DFT results

formula, case, functional, remark, result
a single Co adatom on Ru(0001) with In in a quarter of its top layer, -, transition-state theory on PBEsol, not checked against measurements; the added element's arrangement is assumed, "surface-diffusion hop rate per path, lowest-barrier direction, 25 °C 2.5e-07 s⁻¹; surface-diffusion hop rate per path, lowest-barrier direction, 100 °C 0.0018 s⁻¹; surface-diffusion hop rate per path, lowest-barrier direction, 250 °C 44 s⁻¹; surface-diffusion hop rate per path, lowest-barrier direction, 400 °C 12000 s⁻¹"
"amorphous SiO2 with 4.1 OH per nm², carrying the product of O-H* + MoOCl4 → O-MoOCl3* + HCl", "reaction MoOCl3* + H2 → MoHOCl2* + HCl, 1.45 nm² cell, gas at 10 Pa", transition-state theory on ωB97M-V//r2SCAN+rVV10, not checked against measurements; one patch of a glass that a learned potential made; the slab has a lower form, "log10(r_net / s⁻¹) per site at 150 °C, competing reactions neglected -12.3; log10(r_net / s⁻¹) per site at 250 °C, competing reactions neglected -9.5; log10(r_net / s⁻¹) per site at 350 °C, competing reactions neglected -7.5; log10(r_net / s⁻¹) per site at 450 °C, competing reactions neglected -6.1"
amorphous In-Ga-Zn-O (In:Ga:Zn = 1:3:2), "Zn atom (neighbours O at 1.92, 2.01, 2.03 and 2.25 Å; H at 1.60 Å; nearest metal Zn at 2.81 Å; 1.6 Å from the defect) at interstitial H (charge 0; as H on metal; nearest metals Zn at 1.6 Å, Ga at 2.5 Å, Zn at 2.8 Å, Ga at 3.0 Å and In at 3.2 Å)", HSE06 on r2SCAN geometries, a learned potential made the glass; the structure isn't a minimum in HSE06; the isotropic part lacks core polarization; this form is never the stable one in HSE06, contact hyperfine coupling to the Zn-67 nucleus 24.6 MHz; ⁶⁷Zn hyperfine principal value (smallest in magnitude) 0.1 MHz; intermediate-magnitude principal value of the ⁶⁷Zn hyperfine tensor 18.6 MHz; ⁶⁷Zn HFC tensor principal value of greatest magnitude 55.0 MHz
"TiO₂:Y (rutile, 2 Y_Ti + 1 V_O in 16 f.u.)", "minimum-energy configuration among those examined, symmetry P1, at zero applied stress", HSE06 on r2SCAN+rVV10 geometries, not checked against measurements; the rutile cell is partly reconstructed; the rutile cell can't hold a distortion that may lower it, computed bandgap 3.72 eV
Si(100)-(2×1):H with H–Si–Si–H dimers, "C atom (in C4H13N2Si; bonded to 3 H and N; one of 4 alike) of the adsorbed product of the step Si-H* + SiH(NMe2)3 → Si-SiH(NMe2)2* + HNMe2, coverage = 0.85/nm2", r2SCAN ΔSCF on r2SCAN+rVV10 geometries, not checked against measurements; the product may have lower forms, "C 1s XPS chemical shift vs. gas-phase SiH[N(CH3)2]3 (C bonded to 3 H and N) -1.05 eV; C 1s BE shift (initial-state only, vs. C bound to 3 H and N in (Me2N)3SiH gas) 0.57 eV; final-state (screening) part of the C 1s shift (relative to C bonded to 3 H and N in gaseous SiH(NMe2)3) -1.62 eV"
Ca₃Ti₂O₇ (Ruddlesden-Popper), "(001) film at +2% biaxial strain, space group Cmc21, the ideal Ruddlesden-Popper cell's axes a ≤ b", DFT-LDA, not checked against measurements, mean polar displacement Δ_Ti along a 0.085 angstrom; b component of the average Ti polar displacement 0.085 angstrom; average polar displacement of Ti along c 0.000 angstrom
P21/c ZrO₂ with 12.5% of the cations replaced by Y and 6.25% by W, "fully relaxed, single Zr₂₆Y₄W₂O₆₄ SQS", r2SCAN+rVV10, -, Y effective coordination number 6.8; mean bond distance of Y to its bonded neighbours 2.258 angstrom; Zr effective coordination number 6.6; mean bond distance of Zr to its bonded neighbours 2.142 angstrom; W effective coordination number 6.2; mean bond distance of W to its bonded neighbours 1.969 angstrom
bare Mo(110) slab, "reaction [C5H7O2]* + MoOF4 → F* + [C5H7O2]MoOF3* at a full inhibitor layer of acetylacetone (enol) (bound by Hacac → C5H7O2* + ½ H2; 3.3 per nm²), surface cell area 1.54 nm², p = 10 Pa", transition-state theory on rev-vdW-DF2//r2SCAN+rVV10, "not checked against measurements; each molecule is taken to wait as the bound ion; from a constrained structure, not a true saddle; the adsorbed precursor is ionized, so this holds only at about one per cell; the product can fall back, so it assumes a further step that takes 1 s; with estimated vibrations", "log10(r_net / s⁻¹) per site at 250 °C, competing reactions neglected -9.4; log10(r_net / s⁻¹) per site at 400 °C, competing reactions neglected -10.2; log10(r_net / s⁻¹) per site at 550 °C, competing reactions neglected -10.8"